At the HSE06 level, intermetallic Sr2MgPt2Sn3(0 1 0) surface (Cm, No. 8) (4.4 Å film) shows an electron work function of 3.43 eV.

According to vdW-DF3-opt2, the (11-20) surface of BaSc2S3 (barium scandium sulfide) (P-3m1, No. 164) (7.6 Å film) has an electron work function of 2.71 eV.

According to BEEF-vdW, Sc5As4Se(0 1 0) surface (Immm, No. 71) (10.8 Å film) has an electron work function of 4.01 eV.

According to r2SCAN, the (0 0 1) surface of NbNiGe (niobium nickel germanide) (I4/mmm, No. 139) (12.9 Å film) has an electron work function of 3.33 eV.

At the PBEsol level, the (1 1 0) surface of Zr5Se4 (zirconium selenide) (I4/m, No. 87) (7.3 Å film) shows an electron work function of 3.58 eV.

At the r²SCAN+SOC level, the (110) surface of Nb5C2 (C2/c) (10.0 Å film) shows an electron work function of 3.86 eV.

According to optB88-vdW, intermetallic RhCu5Al6(0 1 0) surface (Cmmm, No. 65) (18.9 Å film) has an electron work function of 4.76 eV.

At the AM05 level, a thin (010)-oriented layer of intermetallic Rh3CuZn2 (about 13 Å thick ({110} on the underlying cubic axes), with Au for the outermost Cu) (remark: doubtful) shows an electron work function of 4.86 eV.

According to LDA, intermetallic Y2Ni3Cu(10-10) surface (P63/mmc, No. 194) (13.2 Å film) has an electron work function of 3.25 eV.

At the HSE06 level, the (1 0 0) surface of BaNiSi (barium nickel silicide) (P4/nmm, No. 129) (6.0 Å film) shows an electron work function of 2.71 eV.

According to PBEsol, the (001) surface of NiFe (I41/amd) (12.4 Å film) has an electron work function of 4.76 eV.

According to PBEsol, a thin (100)-oriented layer of intermetallic YPd2Ga (about 7 Å thick, with Si for the outermost Ga) has an electron work function of 4.44 eV.

At the PBEsol level, the (1 0 0) surface of MoNi2Si2 (molybdenum nickel silicide) (P4/mbm, No. 127) (10.1 Å film) shows an electron work function of 5.21 eV.

At the PBEsol level, the (001) surface of FeAl5 (Pmma) (6.9 Å film) shows an electron work function of 4.31 eV.

At the PBEsol level, a (100) film of CoZnSn (about 10 Å thick (on the ordered crystal's own axes), with Fe for the outermost Co) shows an electron work function of 4.44 eV.

At the r2SCAN level, the (110) surface of Ni3Ga2Al (P4/mmm) (4.0 Å film) shows an electron work function of 4.87 eV.